DFT results

| formula | symmetry | functional | plasma frequency [eV] | vF,rms [×10⁵ m/s] | product of resistivity and mean free path [×10⁻¹⁶ Ω m²] | minimum unscreened plasma frequency [eV] | maximum plasma energy ħω_p [eV] | resistivity–mean free path product along the best axis [×10⁻¹⁶ Ω m²] |
|---|---|---|---|---|---|---|---|---|
| BaCu2RhF8 | C2/m | r²SCAN+U | 0.70 | 0.68 | 77.3 | 0.24 | 0.97 | 44.5 |
| Rh2AgZn3 | Cmmm | r²SCAN | 4.76 | 9.15 | 20.2 | 4.47 | 4.96 | 17.9 |